Calculated properties

cesium thallium chloride (Cs$_2$TlCl$_5$) (#107), (100) face, 7.7 Å thick
functional: HSE06
electron affinity: 4.2 eV

CsRb2Au3As2 (R-3m), neutral As vacancy, 32-atom cell, from the pure elements
functional: PBEsol
remark: doubtful
formation energy: 2.2 eV